tetragonal Pt<sub>2</sub>CaGe<sub>2</sub> (P4/nmm, #129)
functional: r2SCAN
absorption of a small sphere in water (400 to 700 nm): 30 μm²/μm³
absorption of a small sphere in water (700 to 1350 nm): 4.4 μm²/μm³

cubic Y<sub>2</sub>PbO<sub>4</sub> (Fd-3m, #227)
functional: r2SCAN
volume: 17 Å³/atom